DFT results

Y$_{2}$IrAu$_{2}$ (001) in I4/mmm, tetragonal
functional: r2SCAN+rVV10
work function Φ: 4.59 eV

Th$_{2}$Pd (211) in I4/mcm, tetragonal
functional: DFT-PBE
work function Φ: 3.41 eV

Th$_{2}$PaSbO$_{5}$ (001) in P4/nmm, tetragonal
functional: r2SCAN+rVV10
work function Φ: 5.34 eV

NiAs-type ScTe (10$\bar{1}$2)
functional: DFT-PBE
work function Φ: 3.28 eV

OsIr in Pmma, (011) surface
functional: DFT-r2SCAN
work function Φ: 5.34 eV

OsAl12 in Im-3, (111) surface
functional: DFT-r2SCAN
work function Φ: 4.18 eV

PtIn$_{2}$ (100) in I4/mcm, tetragonal
functional: DFT-PBE
work function Φ: 3.90 eV

Pt$_{4}$AuInP (001) in P4/mmm, tetragonal
functional: DFT-r2SCAN
work function Φ: 5.62 eV

LaCo$_{2}$B$_{2}$C (112) in I4/mmm, tetragonal, spin polarisation off
functional: DFT-r2SCAN
work function Φ: 3.56 eV

PrNiHgH$_{2}$ (10$\bar{1}$2) in P6$_{3}$/mmc, hexagonal, spin polarisation off
functional: DFT-r2SCAN
work function Φ: 3.62 eV

Ca$_{6}$SnSbO$_{2}$ (110) in Fm$\bar{3}$m, cubic
functional: DFT-r2SCAN
work function Φ: 2.86 eV

CsLiZr2S4 in R-3m, (0001) surface
functional: DFT-PBE
work function Φ: 2.01 eV

ScMo$_{6}$S$_{8}$ (100) in P$\bar{1}$, triclinic
functional: DFT-r2SCAN
work function Φ: 5.25 eV

LaNi$_{2}$ (0001) in P6/mmm, hexagonal, spin polarisation off
functional: DFT-PBE
work function Φ: 2.08 eV

CaAu (110) in I4$_{1}$/amd, tetragonal
functional: DFT-PBE
work function Φ: 3.10 eV

LaMgSn (210) in Pnma, orthorhombic
functional: DFT-r2SCAN
work function Φ: 3.66 eV